At the LDA level, zinc aluminum telluride (I4̄, no. 82) shows a total-energy difference E − E_P4̄2m of -4.88 meV per atom.
According to MS1, defect chalcopyrite zinc aluminum selenide has a total-energy difference E − E_P4̄2m of -11.33 meV per atom.
At the PET-OMat-S+D3(BJ) (machine-learned potential) level, MgAl₂Se₄ (R3̄m, no. 166) shows a total-energy difference E − E_P4̄2m of 2.86 meV per atom.